Q: What does DFT-r2SCAN give for a neutral iron-site vacancy (V_{Fe}) in Hf4Fe4Ge7 [I4/mmm, tetragonal]?
A: The net magnetic moment of the vacancy supercell relative to the pristine supercell is 2.49 μ_B.

Q: What does DFT-r2SCAN give for Fe3Co2Al3 [R3m, rhombohedral]?
A: The bulk elastic modulus is 165 GPa.

Q: What does DFT-r2SCAN give for SnNb3O6 [P63/mcm, hexagonal]?
A: The formation energy per atom is -2.3 eV atom⁻¹.

Task: estimate the DFT-r2SCAN result for Mg2Ti3O2N3 [I4/mmm, tetragonal].
Answer: calculated E_g 0.0 eV

Q: What does DFT-r2SCAN give for LiY8Cu3P4O8 [P-3m1, trigonal]?
A: The bulk elastic modulus is 124 GPa.

Task: estimate the DFT-r2SCAN result for Hf12Ti35Si [Amm2, orthorhombic].
Answer: mean atomic volume 18 Å³ per atom

Task: estimate the DFT-HSE06 result for Ag4Zn2Br3Cl5 [P-43m, cubic].
Answer: calculated lowest direct bandgap 3.05 eV

Q: What does r2SCAN+rVV10 give for a (4 0 1)-oriented surface of SrCaN [C2/m, monoclinic]?
A: The workfunction is 2.9 eV.